With HSE06, we obtain for the point defect Cr_Al in Al8SbAs7 in F-43m (ordered alloy, 16e Wyckoff site, mixed As3Sb1 coordination shell, average bond length 2.49 Å) (remark: this method missed its lab check) a most positive stable charge of 1 e and a q_min (lowest stable charge state) of -1 e.
With r2SCAN with HSE06 band edges, we obtain for Ru on In's site in InAl3P4 in P-43m (an ordered alloy) a most positive stable charge of 1 e.
With r2SCAN+rVV10 with HSE06 band edges, we obtain for the point defect Gd_Zn in MgZnSe2 in P-4m2 (chemically ordered alloy) (remark: this method missed its lab check) a most positive stable charge of 1 e and a q_min (lowest stable charge state) of 0.00 e.
Calculations on the point defect Mg_Ga in Ga7AlAs8 in F-43m (site 24g of an ordered alloy, 4 As neighbours, ⟨d⟩ = 2.46 Å) with r2SCAN with HSE06 band edges (remark: this method missed its lab check) yield a most positive stable charge of 0.00 e and a q_min (lowest stable charge state) of -1 e.
With HSE06, we obtain for the point defect Ag_i in rock salt lead(II) selenide (remark: a lower state may be missing; this method missed its lab check) a most positive stable charge of 1 e and a q_min (lowest stable charge state) of 0.00 e.
Calculations on the point defect Ir_B in Al7BN8 in Cm (chemically ordered alloy) with r2SCAN with HSE06 band edges yield a most positive stable charge of 2 e.
Calculations on the point defect P_S in B1 lead sulphide with r2SCAN+rVV10 with HSE06 band edges (remark: this method missed its lab check) yield a most positive stable charge of 0.00 e and a q_min (lowest stable charge state) of -1 e.
Calculations on the point defect Bi_Si in zirconium orthosilicate (ZrSiO4) in I41/amd with HSE06 (remark: this method missed its lab check) yield a most positive stable charge of 1 e and a q_min (lowest stable charge state) of -1 e.
With r2SCAN with HSE06 band edges, we obtain for the point defect Mn_i in InAlP2 in P-4m2 (remark: a lower state may be missing) a most positive stable charge of 2 e and a q_min (lowest stable charge state) of 0.00 e.
With r2SCAN with HSE06 band edges, we obtain for the point defect Ir_Zr in tetragonal zirconium oxide (remark: a further charge may be stable) a most positive stable charge of 5 e.
With HSE06, we obtain for the point defect Na_Ga in GaAl3P4 in P-43m (chemically ordered alloy) a most positive stable charge of 1 e and a q_min (lowest stable charge state) of -2 e.
Calculations on the point defect N_i in cubic scandium(III) oxide in Ia-3 with DD-RSH-CAM (remark: a lower state may be missing; a further charge may be stable; this method missed its lab check) yield a most positive stable charge of 3 e.
With HSE06, we obtain for the point defect Au_i in β-moly disilicide (remark: a lower state may be missing; a further charge may be stable; this method missed its lab check) a most positive stable charge of 1 e and a q_min (lowest stable charge state) of -1 e.
With DD-RSH-CAM, we obtain for the point defect Re_Ga in GaAl7N8 in Cm (chemically ordered alloy) a most positive stable charge of 4 e.
With HSE06, we obtain for Pb on Zr's site in HfZrO4 in P-1 (an ordered alloy) (remark: a further charge may be stable) a most positive stable charge of 0.00 e and a q_min (lowest stable charge state) of -2 e.
Calculations on the point defect Cr_Mg in Mg3CdTe4 in P-43m (chemically ordered alloy) with DD-RSH-CAM (remark: a charge may not be stable; this method missed its lab check) yield a most positive stable charge of 1 e.